crystal & space group & method & energy above hull (E_hull) [meV per atom] & E_coh [eV/atom] & ρ [g/cm³] & formation energy E_f calculated with spin–orbit coupling (SOC) [eV/atom] \\
\hline
TlEuI3 & Cmcm & r2SCAN+rVV10 & 0.0 & 3.23 & 5.95 & -1.355 \\